Calculated properties

La₂Si₃ in Imm2; DFT (LDA); formation energy from the elements: -0.63 eV atom⁻¹
Ag₄SiGeS₆ in Cm; DFT (PBEsol) (remark: doubtful: it relaxed to a cell whose proportions differ from the given one's by over 8%); formation energy from the elements: -0.29 eV atom⁻¹
In₃PAsBi in Imm2; WC (remark: doubtful: it includes the strain energy of another functional's geometry); formation energy from the elements: -0.06 eV atom⁻¹
NbVB₈ in C2/m; GAM; formation energy from the elements: -0.13 eV atom⁻¹
Ba2SrCaO8 in Immm; DFT (PBEsol); formation energy from the elements: -1.91 eV atom⁻¹
MgNiGa in I4mm; RPA@r2SCAN (remark: doubtful: it includes the strain energy of another functional's geometry); formation energy from the elements: -0.26 eV atom⁻¹
TaNb₅AsSb₅ in Imm2; DFT (PBEsol); formation energy from the elements: -0.26 eV atom⁻¹
Cs₂RbKH₄ in P4/mmm; DFT (r2SCAN); formation energy from the elements: -0.24 eV atom⁻¹
Hf₃SnO₈ in P2; PBEsol+D3(BJ)-ATM; formation energy from the elements: -3.10 eV atom⁻¹
AgHg₂GaSe₄ in I4̄2m; DFT (LDA); formation energy from the elements: -0.30 eV atom⁻¹
ordered Zr₀.₅Ti₀.₅S₂ in Imma; hybrid DFT (HSE06); formation energy from the elements: -1.58 eV atom⁻¹
ScSb₃Se₄Te₂ in Pm; rVV10; formation energy from the elements: -0.49 eV atom⁻¹
BaSrBr₂I₂ in Imma; DFT (r2SCAN); formation energy from the elements: -2.38 eV atom⁻¹
Na₂HPS₄ in Cm; SevenNet-l3i5 (machine-learned potential) (remark: doubtful: it relaxed to a cell whose proportions differ from the given one's by over 8%); formation energy from the elements: -0.67 eV atom⁻¹
ScPdAg in I4mm; DFT (LDA); formation energy from the elements: -0.61 eV atom⁻¹
LaAg₄Zn in Cmmm; DFT (r2SCAN); formation energy from the elements: -0.21 eV atom⁻¹